Calculated properties

- MnZn6Ga2 in C2/m: r²SCAN G 27.7 GPa, Young's modulus of elasticity 74.7 GPa, Poisson's ratio ν 0.35, D_calc 7.42 g/cm^3, bulk modulus 82.4 GPa, universal anisotropy 1.2
- zirconium gallium nitride Zr4GaN2 in Cmcm, #63: r²SCAN average QTAIM atomic volume of Zr 14.8 Å³, average QTAIM atomic volume of Ga 24.1 Å³, average QTAIM atomic volume of N 13.0 Å³